Computed values

| compound | space group | functional | result |
|---|---|---|---|
| Pt4RhFe3 | Pmma, No. 51 | r2SCAN meta-GGA | number of 3d electrons per iron atom in filled states 6.5; occupied Fe 3d band centre relative to EF -3.38 eV; number of 4d electrons per rhodium atom in filled states 8.3; occupied Rh 4d band centre relative to EF -2.85 eV; number of 5d electrons per platinum atom in filled states 9.0; occupied Pt 5d band centre relative to EF -3.75 eV |
| ZnRhRuMn | F-43m, No. 216 | r2SCAN meta-GGA | ΔEf -0.24 eV atom⁻¹ |
| ZnCu2 | Cmmm, No. 65 | r2SCAN meta-GGA | average Bader volume of Cu 12.2 Å^3; average Bader volume of Zn 12.0 Å^3 |
| LaRhO3 | Cmcm | r2SCAN meta-GGA | main component Vzz of the EFG tensor at La -2.93 ×10²¹ V/m²; La-site field-gradient asymmetry parameter 0.94; abs(CQ) for La 14.6 MHz; max. NQR freq. (La) 2.83 MHz; main component Vzz of the EFG tensor at Rh -10.2 ×10²¹ V/m²; Rh-site field-gradient asymmetry parameter 0.60 |
| CsGeVCl6 | P312, No. 149 | r2SCAN+U+rVV10 | average Bader volume of Cs 38.5 Å^3; average Bader volume of Ge 15.9 Å^3; average Bader volume of V 9.4 Å^3; average Bader volume of Cl 31.5 Å^3 |
| KSi | I41/acd | r2SCAN meta-GGA | density of states effective mass for electrons 0.98 mₑ; effective density of states in the conduction band at 300 K 2.4e+19 cm^-3; energy separation between the two lowest conduction bands 0.00 eV; mh 1.4 mₑ; density-of-states mass md* for holes 1.1 mₑ; NV (300 K) 3e+19 cm^-3 |
| Y2RhSb | Amm2 | r2SCAN meta-GGA | R(450 nm) 51 %; R(550 nm) 48 %; R(633 nm) 45 %; R(650 nm) 46 % |
| IrFeMn2 | I-4m2, No. 119 | r2SCAN meta-GGA | distance between the nearest manganese and iron atoms 2.66 Å; distance between the nearest manganese and iridium atoms 2.66 Å; shortest Mn–Mn distance 2.66 Å |